First-principles data

The (001) surface of intermetallic Ni2AuSn (Cmcm) (4.3 Å thick film) was studied in DFT-PBE, where its electronic DOS in a window of about ±0.2 eV centered on the Fermi energy equals 0.745 states/eV per atom. B(C) in Si3C (P3m1) (substituted fraction x = 1/9) was studied in DFT-r2SCAN, where its electronic DOS in a window of about ±0.4 eV centered on the Fermi energy equals 0.157 states/eV per atom. Within DFT-PBE, the nickel aluminum arsenide Ni2AlAs (Pmn2_1) (remark: without LO-TO splitting) is found to have a top zone-centre optical mode of 338 cm^-1. P(Ge) in Ca4SiGe (P4/mmm) (substituted fraction x = 1/4) was studied in SevenNet-0 (machine-learned potential), where its substitution energy E_sub equals -1.1 eV. Within DFT-PBEsol, neutral Vac(Si) (site 1 of 4) in C3Si2 (R3m) (calculated in a cell of 40 atoms) (remark: doubtful) is found to have a cell spin magnetic moment of 0.375 Bohr magnetons and a largest local spin magnetic moment μ_spin of 0.082 Bohr magnetons. The (100) surface of intermetallic Pt2Ni3 (C2/m) (7.5 Å thick film) was studied in DFT-PBE, where its magnetic moment equals 0.6 μB per atom. Within DFT-PBEsol, the magnesium cadmium sulfide Mg4CdS5 (I-4m2) is found to have a m_e* of 0.25 m_e. Within PBE+U, F(N) in osbornite (TiN) (substituted fraction x = 1/16) is found to have an electronic DOS in a window of about ±0.4 eV centered on the Fermi energy of 0.396 states/eV per atom. Pd(Cu) in copper iron tin sulfide Cu2FeSnS4 (Fmm2) (substituted fraction x = 1/8) was studied in DFT-PBEsol (remark: doubtful), where its cell spin magnetic moment equals 0.007 Bohr magnetons and its largest local spin magnetic moment μ_spin equals 2.735 Bohr magnetons. P(Sn) (site 1 of 2) in Sn (P6_3/mmc) (with 3.12% phosphorus) was studied in AM05, where its electronic DOS in a window of about ±0.4 eV centered on the Fermi energy equals 0.139 states/eV per atom. The (110) surface of zinc-blende AlP (F-43m) (3.9 Å thick film) was studied in DFT-PBEsol, where its E_vac − E_CBM equals 3.8 eV. Within DFT-PBE, La substituting for Cd in CdPt3 (Pm-3m) (1 in 8) (remark: doubtful: it includes the strain energy of another functional's geometry) is found to have a substitution energy E_sub of -2.2 eV. Zr2CN (C2/m) was studied in DFT-r2SCAN (remark: doubtful: it includes the strain energy of another functional's geometry), where its formation energy from the elements equals -1.4 eV atom⁻¹. Within DFT-PBE, neutral Te(Se) (3-fold site) in a sheet of GeSb2Se2Te2 (calculated in a cell of 28 atoms) is found to have a thickness between the outermost atoms of 11.04 Å, an average outward displacement of the defect's nearest neighbors of 0.072 Å and a largest host-atom relaxation distance of 0.075 Å. Within MACE-MPA-0 (machine-learned potential), intermetallic MnFePtNi (P4mm) is found to have a second-order elastic constant C44 of 115.5 GPa, a VRH Poisson's ratio of 0.303, a longitudinal sound speed in the polycrystalline material of 5.018 km s⁻¹, a v_t (polycrystal) of 2.667 km s⁻¹ and a Debye temperature Θ_D from the average sound velocity of 374.2 K. Within DFT-PBEsol, In2ZnTeSe3 (Cm) is found to have a m_e* of 0.09 m_e.